First-principles data

[r²SCAN+rVV10] hydrogenated amorphous carbon (a-C:H) with 36% H (modelled as C96H54), reaction C=C + H2O → C(OH)-CH of one molecule with one C=C bond, at one 1.35 Å bond picked for a low transition state, with the attacked C bonded to 3 C, and the double bond's other C to 3 C at angles of 109° and 115° to the bond, in the product (remark: the glass is a bond-switching model): net atomic charge on the attacked C (Bader) = 0.44 e, Bader charge of the double bond's other C = -0.01 e, Bader charge of the molecule-derived O = -1.13 e, transferred-H Bader charge = 0.04 e